First-principles data

HSE06 gives RhRuBa₂Si₂ (P4̄m2) (remark: doubtful: it relaxed to a cell whose proportions differ from the given one's by over 8%) a stiffness matrix element C33 of 19.28 GPa, a stiffness matrix element C44 of 5.54 GPa, a Poisson's ratio (Voigt–Reuss–Hill average) of 0.227, an isotropic aggregate VP of 3.351 km s⁻¹, a polycrystalline shear wave velocity of 1.992 km s⁻¹ and an elastic Debye temperature θD of 214.9 K.

PBEsol predicts that AlB2-type Zn₂Sc has a stiffness matrix element C33 of 110.9 GPa, a stiffness matrix element C44 of 53.27 GPa, a direction-averaged ωp of 5.627 eV, an ab-plane unscreened plasma frequency of 4.905 eV, a c-axis Drude plasma frequency of 6.846 eV and a bulk resistivity × MFP, directional mean of 9.105 10⁻¹⁶ Ω m².

PBEsol predicts that Rh₃Y₂Si (R3̄m) has a stiffness matrix element C33 of 286.9 GPa, a stiffness matrix element C44 of 34.80 GPa, a direction-averaged ωp of 4.431 eV, an ab-plane unscreened plasma frequency of 3.543 eV, a c-axis Drude plasma frequency of 5.813 eV and a bulk resistivity × MFP, directional mean of 12.88 10⁻¹⁶ Ω m².

r²SCAN gives Zn₂OsY₃ (P4/mmm) a stiffness matrix element C33 of 102.0 GPa, a stiffness matrix element C44 of 50.75 GPa, a Poisson's ratio (Voigt–Reuss–Hill average) of 0.284, an isotropic aggregate VP of 4.247 km s⁻¹, a polycrystalline shear wave velocity of 2.334 km s⁻¹ and an elastic Debye temperature θD of 277.9 K.

HSE06 gives ZnRh₂Sc₃ (P4/mmm) a stiffness matrix element C33 of 156.7 GPa, a stiffness matrix element C44 of 65.62 GPa, a Poisson's ratio (Voigt–Reuss–Hill average) of 0.281, an isotropic aggregate VP of 5.463 km s⁻¹, a polycrystalline shear wave velocity of 3.015 km s⁻¹ and an elastic Debye temperature θD of 387.1 K.

PBEsol gives IrLaGe (P4/nmm) a stiffness matrix element C33 of 78.16 GPa, a stiffness matrix element C44 of 26.93 GPa, a direction-averaged ωp of 2.145 eV, an ab-plane unscreened plasma frequency of 1.957 eV, a c-axis Drude plasma frequency of 2.478 eV and a bulk resistivity × MFP, directional mean of 32.80 10⁻¹⁶ Ω m².

PBEsol predicts that BaPtAl6 (P4/mmm) has a stiffness matrix element C33 of 147.5 GPa, a stiffness matrix element C44 of 50.03 GPa, a Poisson's ratio (Voigt–Reuss–Hill average) of 0.245, an isotropic aggregate VP of 5.367 km s⁻¹, a polycrystalline shear wave velocity of 3.119 km s⁻¹ and an elastic Debye temperature θD of 377.6 K.

PBEsol predicts that MoNbTiP₃ (R3) has a stiffness matrix element C33 of 410.4 GPa, a stiffness matrix element C44 of 195.9 GPa, a Poisson's ratio (Voigt–Reuss–Hill average) of 0.233, an isotropic aggregate VP of 7.667 km s⁻¹, a polycrystalline shear wave velocity of 4.522 km s⁻¹ and an elastic Debye temperature θD of 607.4 K.

PBEsol gives GaRbCs₂F₆ (R3̄) a stiffness matrix element C33 of 49.22 GPa, a stiffness matrix element C44 of 21.24 GPa, a Poisson's ratio (Voigt–Reuss–Hill average) of 0.334, an isotropic aggregate VP of 3.448 km s⁻¹, a polycrystalline shear wave velocity of 1.722 km s⁻¹ and an elastic Debye temperature θD of 215.6 K.

PBEsol predicts that VTiC₂ (P6₃/mmc) has a stiffness matrix element C33 of 461.5 GPa, a stiffness matrix element C44 of 111.3 GPa, a Poisson's ratio (Voigt–Reuss–Hill average) of 0.293, an isotropic aggregate VP of 9.378 km s⁻¹, a polycrystalline shear wave velocity of 5.072 km s⁻¹ and an elastic Debye temperature θD of 802.3 K.

PBEsol gives MgHgSeTe (R3m) a stiffness matrix element C33 of 60.87 GPa, a stiffness matrix element C44 of 11.15 GPa, a Poisson's ratio (Voigt–Reuss–Hill average) of 0.354, an isotropic aggregate VP of 3.193 km s⁻¹, a polycrystalline shear wave velocity of 1.517 km s⁻¹ and an elastic Debye temperature θD of 162.8 K.

PBEsol predicts that SrPtAl3 (I4mm) has a stiffness matrix element C33 of 135.2 GPa, a stiffness matrix element C44 of 43.62 GPa, a direction-averaged ωp of 5.286 eV, an ab-plane unscreened plasma frequency of 5.418 eV, a c-axis Drude plasma frequency of 5.011 eV and a bulk resistivity × MFP, directional mean of 12.92 10⁻¹⁶ Ω m².